Computed values

According to r²SCAN+rVV10, the ligand transfer F* + Ga(CH3)3 → CH3* + GaF(CH3)2, which hands CH3 to a top Al atom (originally bonded to 6 F) on sixfold-coordinated site on the α-AlF₃ (011̄2) surface (1.92 nm² surface cell) (remark: not checked against measurements) has an energy of the most stable bound state found, relative to the separated reactants of -2.15 eV and a reaction energy from the most strongly bound state found to the separated products of 2.90 eV.
At the ωB97X-D3(BJ) level, the reactant complex of the gas-phase protolysis Al(CH3CH(CH3)O)(CH3)2 + N2H4 → Al(CH3CH(CH3)O)(NH2NH)(CH3) + CH4 (singlet) shows a S − S(separated reactants) at 298 K and 1 bar of -185.4 J/(mol K) and a Σq_Hirshfeld (atoms of reactant 1) of -0.27 e.
At the DFT (PBEsol) level, the band of the antisymmetric deformation of CH3 bonded to Si (6 modes per cell) at the reacting site after the step O-H* + SiMe3(NMe2) → O-SiMe3* + HNMe2 on hydroxylated hexagonal La2O3(0001), with 10.0 OH per nm² (1.2 nm² cell) (remark: not checked against measurements; one of several forms of this termination; the product may have lower forms; rough, from few k-points) shows an absolute IR intensity A per cell (E ∥ surface, both directions summed) of 6.8 km/mol.
According to RPBE//r²SCAN+rVV10, the reaction 1/2 Br2(g) → Br(surface) on initially unpassivated silicon (111), 2×2 adatom model with rest atoms, after adsorbing 10.4 bromine atoms per nm² (1.53 nm² surface cell) (remark: r2SCAN+rVV10 missed its lab check on metals; a rebuilt layer, which a real surface needn't reach) has a cumulative average reaction energy up to this coverage, starting from zero of -1.48 eV and a mean energy of reaction for raising the coverage from 7.8 per nm² to this value of -0.64 eV.
At the PBEsol on r²SCAN geometries level, dissolved Cr in Re (P63/mmc) (remark: the same calculation in r2SCAN missed its lab check on differences between solutes) shows an equilibrium vacancy-mechanism diffusion activation energy Q, measured from its lowest-energy site of 4.92 eV.
According to hybrid DFT (HSE06), the vacancy-Hf pair (VN–HfAl) in wurtzite aluminum nitride (energetically preferred configuration in each charge state) (remark: not checked against measurements) has a (0/1−) thermodynamic transition level above the valence band edge of 4.28 eV, a dε(0/-1)/dP, referenced to the VBM of 8 meV/GPa and a linear pressure coefficient of E_CBM − ε(0/-1) of 36 meV/GPa.
At the DFT (PBEsol) level, P diffusion along the (11-23)[1-100] symmetric tilt grain boundary in hcp Ru (remark: the same calculation in r2SCAN missed its lab check) shows a Q ∥ [11̄00] (incl. any defect formation) of 1.12 eV, a Q ∥ [112̄2̄] (incl. any defect formation) of 2.09 eV, an activation energy in the easiest direction minus the bulk value of -2.84 eV and a Q_gb,min − Q_bulk + E_seg of -4.53 eV.
According to ωB97M-V/SMD//B3LYP-D4, the first transition state in the aqueous cleavage of the Si-C bond of Si(OSiH3)2(OH)-CH3 (a cluster model of a low-k organosilicate) by HF with H3O⁺ (3 further explicit waters, etchant at 1 mol/L, its parts already together, associative path; at this point: Si-F forms and 3 H transfers) has a Wiberg bond order between the central Si and the leaving C of 0.84, an IAO atomic charge at the Si centre of 1.81 e, an IAO atomic charge on the departing C atom of -0.92 e and a Si-F WBO (bond being formed) of 0.17.
At the PW6B95-D3(BJ)//ωB97X-D3(BJ) level, the gas-phase protolysis MoI4 + (CH3)2NNH2 → Mo(CH3N(CH3)NH)I3 + HI (remark: the same calculation in ωB97M-V missed its lab check on transition metals' reaction enthalpies) shows a reaction enthalpy ΔH_r (298 K) of -2.3 kJ/mol.
According to HSE06 ΔSCF on r²SCAN+rVV10 geometries, a Si atom (in C3H9Si; bonded to 3 C, and to F of the surface) of reacted SiMe3Cl (split into C3H9Si (on F) and Cl (on Zn)) on fluorinated wurtzite ZnO(101̄0) (F coverage 11.9 nm⁻²) (0.75 nm⁻² coverage) (remark: its lab check passed, but had no case like this; the surface is metastable, as it has a lower form; other products may be lower) has a Si 2p3/2 core ionization energy (relative to the vacuum level of the surface with no adsorbate, calibrated using one experimental peak) of 107.34 eV.
According to DFT (r2SCAN), a Fe interstitial defect (Feᵢ) in hafnium diboride (HfB₂) (P6/mmm) (remark: not checked against measurements; may not be converged with the cell's size; it pushes an atom of B off its site) has a solution energy of Fe relative to bulk Fe of 8.08 eV.
According to ωB97M-V/SMD//B3LYP-D4, the aqueous cleavage of the Ti-N bond of Ti(OH)3-NH2 (a cluster model of the oxidised surface of a nitride of Ti) by HF with H3O⁺ (3 further explicit waters, etchant at 1 mol/L, its parts already together, a path on which the metal first binds the new group) (remark: this method missed its lab check; includes the metal's uptake of water; the metal may hold too few waters) has a relative free energy of the product complex (PC) at 25 °C, with the sum of the isolated reactants set to zero of -106.1 kJ/mol.
According to ωB97X-D3(BJ), gaseous Mg(EtCp)F⁻ (doublet, anion of: (ethylcyclopentadienyl)fluoromagnesium) has a Hirshfeld charge q(Mg) of 0.09 e, a net Hirshfeld charge on the ethylcyclopentadienyl (EtCp) ligand of -0.62 e, a Hirshfeld charge q(F) of -0.47 e, a Hirshfeld N_α − N_β for the Mg atom of 0.80, an EtCp ligand Hirshfeld spin population of 0.16 and a Hirshfeld N_α − N_β for the F atom of 0.04.
According to HSE06-D3(BJ)//r²SCAN+rVV10 with a ωB97M-V cluster correction, the etch step (*N)2(*NH)Si(OH) + HF(g) + H2O(g) → (*N)(*NH)SiF(OH) + *NH + H2O(g) (HF breaking the Si-N back bond (to *N), with H2O as the proton's relay) on β-Si₃N₄(0001) with OH and NH coverages of 6.0 and 6.0 nm⁻² (1.50 nm² surface cell) (remark: r2SCAN+rVV10 missed its lab check on barriers; a higher saddle may lie on the way; the saddle covers only a later part of the step; the saddle covers only part of the step; the surface is metastable, as it has a lower form) has an energy barrier for the back reaction from the adsorbed product complex of 0.74 eV.
At the DFT (r2SCAN) level, an O atom (bonded to 1 In and 3 Zn; 3.75 Å from the defect) at an O vacancy with one H 4.0 Å away (charge -1; as H on metal; the missing O was bonded to 4 Zn; the metals nearest to the vacant site are In at 1.9 Å, Zn at 2.0 Å, Zn at 2.0 Å, Zn at 2.0 Å and In at 3.2 Å) in amorphous indium zinc oxide with an atomic In:Zn ratio of 1:5 (remark: not checked against measurements; a learned potential made the glass; it may ionize in a larger cell; metals trap two of the electrons, and in HSE06 such forms are almost never as stable as charge +1; without the cell's charged background, about 0.2 eV higher per unit of positive charge; with the core hole its sign may differ) shows a ΔE_B(O 1s, initial state) with respect to the pristine-film O average of -0.21 eV and an initial-state ΔBE(O 1s) vs. the same atom without the defect of -0.17 eV.
According to DFT (r2SCAN), the H-Ti pair (Hᵢ–Ti_Hf) in zircon-type hafnium orthosilicate (charge 0, C1 symmetry, local vibrational mode: the 2nd highest of 3, in a phonon gap) (remark: its lab check passed, but had no case like this) has a change in harmonic vibrational frequency on ¹⁸O labelling of one ¹⁶O lying 0.98 Å from the H of the defect of -21.8 cm⁻¹.
At the r²SCAN molecular dynamics level, one impact of a neutral 25 eV Xe atom on non-crystalline SiO₂ with F, in reconstructed form (perpendicular incidence, target point 0.1 Å from the highest Si, line 0.89 Å from F lying 0.8 Å above the top and 0.10 Å from Si lying 0.4 Å below the top, substrate at 0 K) (remark: the total energy wasn't well conserved; one trajectory, not a mean; a learned potential made the glass) shows a max. recoil energy (target O atoms) of 1.29 eV, a max. recoil energy (target Si atoms) of 2.92 eV and a max. recoil energy (target F atoms) of 5.62 eV.
According to RPBE//rev-vdW-DF2, MeCpH adsorbed on Si-terminated ZrSi2(021) (axes c < a < b) (MeCpH: 1-methylcyclopentadiene) (remark: the same calculation in rev-vdW-DF2 missed its lab check) has a ΔE_ads (negative for stable adsorption) of -0.06 eV and a ΔE_f [CH₄(g)/H₂(g) reference] of 7.07 eV.
According to TASK on r²SCAN geometries, Bi-doped Si₃Ge (P-4m2, 1.04% of Si sites substituted, 3.8×10²⁰ cm⁻³) (ordered (non-random) alloy, ordered array of neutral dopants, site adjacent to 2 Si and 2 Ge atoms, undoped-host r2SCAN cell, site point group C2v, SOC off) (remark: not checked against measurements; another form is close in energy, and other methods may prefer it) has a rigid-band E_F − E_CBM of the pure host at equal electron concentration of 0.347 eV and a g(E_F) of the undoped host in the rigid-band model at equal electron concentration of 2.8e+21 per eV per cm³.
According to rev-vdW-DF2, CH₃CHC* → CH₂CHC* + H* on the Si-terminated Mo₅Si₃(110) surface has a stretched C-H bond length in the TS geometry (bond breaking) of 1.69 Å, a TS imaginary mode frequency with a frozen slab (absolute value) of 790 cm⁻¹, a q_ads(TS), net Bader charge of -1.50 e and a ZPE correction to the forward barrier of -0.17 eV.
At the DFT (r2SCAN) level, a Zn atom (bonded to 4 O; 2.86 Å from the defect) at an O vacancy (charge 0; the missing O was bonded to 4 Zn; nearest metals Zn at 1.6 Å, Zn at 1.8 Å, Zn at 1.8 Å, Zn at 2.9 Å and Zn at 3.1 Å) in amorphous phase of In-Ga-Zn-O with 1:3:6 cation stoichiometry (remark: not checked against measurements; a learned potential made the glass; with the core hole its sign may differ) shows a ΔE_B(Zn 1s, initial state) with respect to the pristine-film Zn average of 0.53 eV and an initial-state ΔBE(Zn 1s) vs. the same atom without the defect of 0.27 eV.
According to ωB97M-V//r²SCAN+rVV10, the ligand transfer F* + HBr → Br* + HF, which hands Br to the added Zr atom (originally bonded to 6 F) on β-ZrF₄(100) with one extra ZrF₄ unit (1.54 nm² surface cell) (remark: r2SCAN+rVV10 missed its lab check on barriers; a more strongly bound state lies off this path) has a maximum energy climb along the path through desorption, from any state to a later one of 0.71 eV.
According to hybrid DFT (HSE06), the vacancy-Si pair (VO–SiZr) in m-zirconium oxide (charge +1, spin 1/2, on the O site with 3 Zr at a mean 2.09 Å, about C1 symmetry, nucleus: Zr with 6 O at 2.03 to 2.29 Å, with the most spin) (remark: this charge is never the stable one) has an atomic spin population (Voronoi partitioning) of 0.328 electrons, a PAW-sphere s spin population of the atom of 0.035 electrons, a site-projected net spin of p character (PAW sphere) of 0.008 electrons, an integrated d spin density inside the atomic PAW sphere of 0.131 electrons and a N_f↑ − N_f↓ in the atom's PAW sphere of 0.001 electrons.
According to harmonic transition-state theory on RPBE//rev-vdW-DF2, SiH₃Cl(a) → SiH₃(a) + Cl(a) on Si-terminated NbSi₂(101̄2) predosed to a coverage of 5.2 I atoms/nm² (surface cell area 1.53 nm²) (remark: the saddle has no imaginary mode on a rigid slab; the surface itself rearranges; the layer rearranges into a higher form than its reference, and a lower one may exist; the reactant is unbound in this method, so this means little) has a decadic logarithm of the forward rate coefficient in s⁻¹ at 200 °C of 5.1, a decadic logarithm of the forward rate coefficient in s⁻¹ at 300 °C of 6.1 and a decadic logarithm of the forward rate coefficient in s⁻¹ at 400 °C of 6.8.